Calculated properties

Task: estimate the r²SCAN result for SrPdCu (Imma, No. 74).
Answer: calculated bandgap 0.00 eV

Task: estimate the r2SCAN+rVV10 result for CsSbCl₄ (C2/m, No. 12).
Answer: Cs 5p orbital occupancy per atom 6.0, occupied Cs 5p band center relative to the valence band maximum -6.67 eV, Sb 5s orbital occupancy per atom 1.9, occupied Sb 5s band center relative to the valence band maximum -6.94 eV, Sb 5p orbital occupancy per atom 2.0 and Cl 3p orbital occupancy per atom 5.5

Q: What does r2SCAN+rVV10 give for Cu₂TeBr (P4mm, No. 99)?
A: The lightness in the CIE L*a*b* color space is 53, the CIE 1976 a* coordinate is 12, the CIELAB b* (+ yellow, − blue) is 10 and the colour coordinate C* (CIELAB) is 15.

Task: estimate the r²SCAN result for Au₈ZnAl₂ (P-1, No. 2).
Answer: DOS at EF with SOC 0.22 per eV per atom

Q: What does r²SCAN give for Ca3In4Sn (Cmcm)?
A: The enthalpy of formation is -0.58 eV/atom.

Task: estimate the HSE06 result for FeZr(PO₄)₃ (Pna2₁, No. 33).
Answer: calculated smallest direct gap 0.81 eV

Task: estimate the r²SCAN result for Na₂CuAuF₈ (P-1, No. 2).
Answer: valence-band separation Ev1 − Ev2 0.11 eV

Q: What does r2SCAN+rVV10 give for Pb₂TeBr₂ (P-3m1, No. 164)?
A: The E_above_hull is 38 meV/atom, the energy of cohesion is 3.13 eV/atom, the ρ_calc is 6.71 g/cm3 and the heat of formation with spin-orbit effects included is -0.695 eV/atom.